{"formula": "Au₂MgSrGe₂", "sg": "P3̄m1, no. 164", "xc": "r2SCAN", "volume [Å³/atom]": 21.2}